DFT results

Compound, Symmetry, Functional, Result
BaLaMnSnO6, No. 8, r2SCAN+U, conduction-band effective mass 1.20 m_0
Cs4PbO4, No. 14, r2SCAN+rVV10, EFG Vzz (Pb) -6.90 ×10²¹ V/m²; asymmetry parameter of the electric field gradient at Pb 1
Pb2PtO4, No. 55, r²SCAN, stiffness coefficient c44 20.0 GPa; stiffness coefficient c55 21.8 GPa; stiffness coefficient c66 35.1 GPa
SbSeF, P3m1, r2SCAN+rVV10, conduction-band effective mass 0.23 m_0
Tl4Ho3PuS8, No. 166, r2SCAN+rVV10, atomic volume 26 Å³/atom
BaNiGa6, P4/mmm, r²SCAN, Ni NQCC (absolute value) 8.77 MHz; highest-frequency Ni NQR line 4.39 MHz
Ba2Pt6GeB, No. 166, r²SCAN, CIE 1976 lightness 78; a* value 0.00; colour coordinate b* 3; C*ab 3
Pd13Te3, Fd-3m, r²SCAN, imaginary dielectric function ε2 (interband only) at 3 eV 11; imaginary dielectric function ε2 (interband only) at 5 eV 6.1
Mg2Ni3Al, No. 194, r²SCAN, "width of the energy range where the principal components of Re ε differ in sign 0.00 eV; mean ε2 over 800–2500 nm (interband only, no Drude term) 40"
CuMn5S8, No. 216, r²SCAN, imaginary dielectric function ε2 (interband only) at 0.5 eV 40; imaginary dielectric function ε2 (interband only) at 0.75 eV 9.2; imaginary dielectric function ε2 (interband only) at 1 eV 4.8; imaginary dielectric function ε2 (interband only) at 1.25 eV 8.1; imaginary dielectric function ε2 (interband only) at 1.5 eV 9.8; imaginary dielectric function ε2 (interband only) at 2 eV 9.3
Pb2TeO5, C2/c, r²SCAN, incompressibility 80 GPa
CaGeVO5, No. 15, r2SCAN+U, atomic volume 12 Å³/atom